VBr2 (P-3m1): calculated and measured properties

Density. Calculations give 4.56 g/cm³ with r²SCAN+U+rVV10, 4.81 g/cm³ with HSE06+D3, 4.64 g/cm³ with r²SCAN+rVV10 and 4.564 g/cm³ with r²SCAN+D3(BJ). Experiment gives 4.52 g/cm³ (CdI2 type, 293 K, pyknometry) and 4.61 g/cm³ (X-ray density).

Bulk modulus. Calculations give 23.3 GPa with r²SCAN+U+rVV10. Experiment gives 23.9 GPa.

Lattice constant a. Calculations give 3.799 Å with r²SCAN+D3(BJ). Experiment gives 3.768 Å (CdI2 type) and 3.776 Å (hexagonal).